Calculated properties

- AlO6Sc3 [C2/m], Zr(Sc) defect (5-fold site), 1 in 12: r2SCAN meta-GGA net spin moment of the cell 1 μB, largest spin moment on one atom 0.328 μB
- WMo2VSe8 [P3m1], neutral Se interstitial, 36-atom cell: HSE03 net spin moment of the cell 3.097 μB, largest spin moment on one atom 1.265 μB
- BeHg3S4 [P-43m]: WC mean electron mass 0.09 m_e
- weberite F7GaNa2Ni, Pb(Na) defect (site 1 of 2), 1 in 8: r2SCAN meta-GGA (remark: not the ground state) substitution energy 4.1 eV
- BaGe2NiRu [I-4m2], (100) slab, 8.1 Å film: BEEF-vdW work function 3.6 eV
- KPZn [P63/mmc], Ge(P) defect, 1 in 8: RS-DDH (remark: doubtful) calculated widest gap near the Fermi level 0.909 eV, net spin moment of the cell 0.000 μB, largest spin moment on one atom 0.000 μB
- Al6CoGa2 [Immm], (001) slab, 18.7 Å film: HSE06 hybrid DFT calculated band gap 0.0 eV
- Hf3SnSe6Te2 [Cm]: r2SCAN+D3(BJ) energy of formation -1.1 eV/atom
- GeS3Se3Sn2 [P3m1], neutral Ge(Sn) defect (site 2 of 2), 36-atom cell: r2SCAN+D3(BJ) mean outward shift of the defect site's first shell of neighbours -0.103 Å, largest shift of a host atom 0.116 Å
- Co7Ge6Zr4 [Im-3m], Sr(Zr) defect, 1 in 8: r2SCAN meta-GGA lattice constant a 7.882 Å, mean distance from the doped site to its 12 nearest neighbours 2.892 Å, change in volume per atom 2.171 %
- IrS4Sn [C2/m], atomically thin sheet, 4 layers: r2SCAN+SOC work function 6.4 eV
- Br6Ca2Pb [P-31m], (10-10) slab, 6.3 Å film: r2SCAN meta-GGA ionization energy 6.5 eV